Simulation summary

## AlN, Al-site Sc neighboring Al-site Li, charge -1, spin 1/2, about Cs symmetry, nucleus: Al with 4 N at 1.88 to 1.91 Å, 2.92 Å from the atom with the most spin
HSE06 results
remark: the isotropic part lacks core polarization
²⁷Al isotropic hyperfine coupling constant: 7.38 MHz
axial part b of the aluminum-27 hyperfine interaction (A∥ = A_iso + 2b): 0.35 MHz

## sapphire (Al₂O₃), O-site N neighboring Al-site Ge, charge -1, spin 1/2, about C1 symmetry, nucleus: Al with 6 O at 1.82 to 1.99 Å, 3.59 Å from the atom with the most spin
DD-PBE0 on HSE06 geometries results
remark: this charge is never the stable one; the isotropic part lacks core polarization
²⁷Al isotropic hyperfine coupling constant: 8.06 MHz
axial part b of the aluminum-27 hyperfine interaction (A∥ = A_iso + 2b): 0.67 MHz